Computed values

- BaRh2P4 (space group Fddd), (100) surface: DFT (r2SCAN) electron work function 3.81 eV
- PbTi4Ge6MoF32 (space group Pm): r2SCAN+U+rVV10 ρ 3.92 g/cm3, energy above the lowest-energy combination of other phases 69 meV atom⁻¹